Computed values

the reaction Ru(acac)2(CO)2* → Ru(acac)(CO)2* + acac* on Ru(0001) precovered with 1.9 acac per nm², 1.59 nm² cell, acac: acetylacetonate; harmonic transition-state theory on r2SCAN+rVV10//rev-vdW-DF2 (remark: the same calculation in rev-vdW-DF2 missed its lab check on clean surfaces' barriers; a lower path may have been missed; any barrier to entering the layer is left out; DFT didn't follow the whole path; may be too fast, as any rise to the separated fragments isn't counted); decadic logarithm of the reactive sticking coefficient at 300 °C in the absence of blocking by the layer: 0.0
the reaction HCOOH* → HCOO* + H* on Rh(111) precovered with 4.0 CH3C per nm², 1.01 nm² cell; harmonic transition-state theory on rev-vdW-DF2 (remark: this method missed its lab check on clean surfaces' barriers; any barrier to entering the layer is left out); decadic logarithm of the reactive sticking coefficient at 300 °C in the absence of blocking by the layer: 0.0
reaction Mo((CH3)3CN)2(N(CH3)2)2* → Mo((CH3)3CN)2(N(CH3)2)* + N(CH3)2* on Mo(110) precovered with 1.1 (CH3)3CN per nm², A = 1.75 nm²; harmonic transition-state theory on RPBE//rev-vdW-DF2 (remark: the barrier may be far too high, as the top wasn't joined to the reactant; no saddle, as the path falls straight to the products; may be too fast, as any rise to the separated fragments isn't counted); decadic logarithm of the reactive sticking coefficient at 300 °C in the absence of blocking by the layer: -16.8